RaBaPt2P2 (space group P2_1); r2SCAN; formation enthalpy -1.18 eV/atom
ZrAl3-type MgPd3; r2SCAN; formation enthalpy -0.47 eV/atom
ordered Ga0.25Al0.75Sb (space group P-43m); r2SCAN+D4; formation enthalpy -0.23 eV/atom
Na2Zn(SeO4)2·2H2O (space group P-1); r2SCAN; formation enthalpy -1.23 eV/atom
ZnIn2S4 (space group P2_1/m); r2SCAN+rVV10; formation enthalpy -0.83 eV/atom
CeCo2Ge2 (space group I4/mmm); r2SCAN; formation enthalpy -0.54 eV/atom
Pt6Bi2P (space group I4/mmm); r2SCAN; formation enthalpy -0.26 eV/atom
PbSbF9 (space group R-3); optB86b-vdW; formation enthalpy -2.07 eV/atom
SrMgP2O7 (space group P2_1); r2SCAN+rVV10; formation enthalpy -2.91 eV/atom
YMgSi (space group I4/mmm); r2SCAN; formation enthalpy -0.63 eV/atom
ScBH (space group R-3m); r2SCAN; formation enthalpy -0.77 eV/atom
MnNi6Al (space group Fm-3m); r2SCAN; formation enthalpy -0.30 eV/atom
V7W3Si6 (space group P-62m); LDA; formation enthalpy -0.53 eV/atom
ThZrAs (space group I4/mmm); r2SCAN+rVV10; formation enthalpy -1.03 eV/atom
PbBiReO7 (space group R-3); r2SCAN+rVV10; formation enthalpy -1.39 eV/atom
IrAsSe (space group P2_13); r2SCAN+rVV10; formation enthalpy -0.62 eV/atom